Calculated properties

With r2SCAN+rVV10, we obtain for a free-standing (001) film of 3 cation layers cut from anatase (I41/amd) TiO2 (bare) (remark: not checked against measurements; these methods wrongly put other TiO2 phases below rutile) an energy relative to bulk rutile (P42/mnm) of 796.1 meV per cation and an E_bulk(parent crystal) − E_bulk(rutile, P42/mnm) of -4.3 meV per cation.